{"formula": "CuSb(PO4)2", "sg": "P2_1/m, #11", "xc": "HSE06", "electronic permittivity": 5.14, "refractive index": 2.27, "birefringence": 0.985, "reflectance below the gap": 0.150, "electronic polarisability [Å³ per formula unit]": 20.4}
{"formula": "barium bismuth iridium oxide (Ba2BiIrO6)", "sg": "P-1, #2", "xc": "PBEsol+U", "electronic permittivity": 14.0, "ionic permittivity": 37.6, "refractive index": 3.75, "birefringence": 0.699, "reflectance below the gap": 0.335, "electronic polarisability [Å³ per formula unit]": 29.1}
{"formula": "barium zinc iridium oxide (Ba2ZnIrO6)", "sg": "Fm-3m, #225", "xc": "r2SCAN and HSE06", "electronic permittivity": 5.60, "ionic permittivity": 20.1, "refractive index": 2.37, "birefringence": 0.000, "reflectance below the gap": 0.165, "electronic polarisability [Å³ per formula unit]": 19.2}
{"formula": "barium lanthanum molybdenum oxide (Ba2LaMoO6)", "sg": "C2/m, #12", "xc": "r2SCAN+U and HSE06", "electronic permittivity": 4.56, "ionic permittivity": 38.4, "refractive index": 2.14, "birefringence": 0.031, "reflectance below the gap": 0.131, "electronic polarisability [Å³ per formula unit]": 20.7}
{"formula": "lithium rhodium oxide (LiRhO2)", "sg": "Fd-3m, #227", "xc": "HSE06", "electronic permittivity": 5.28, "refractive index": 2.30, "birefringence": 0.000, "reflectance below the gap": 0.155, "electronic polarisability [Å³ per formula unit]": 5.35}
{"formula": "CuHPO4", "sg": "R-3, #148", "xc": "HSE06", "electronic permittivity": 2.59, "refractive index": 1.61, "birefringence": 0.026, "reflectance below the gap": 0.054, "electronic polarisability [Å³ per formula unit]": 6.81}
{"formula": "Pr3NbO4Cl6", "sg": "P63/m", "xc": "HSE06", "electronic permittivity": 3.83, "refractive index": 1.96, "birefringence": 0.093, "reflectance below the gap": 0.105, "electronic polarisability [Å³ per formula unit]": 32.8}
{"formula": "dugganite-type Pb3Mn3(TeO6)(PO4)2", "xc": "HSE06", "electronic permittivity": 3.49, "refractive index": 1.87, "birefringence": 0.006, "reflectance below the gap": 0.092, "electronic polarisability [Å³ per formula unit]": 36.5}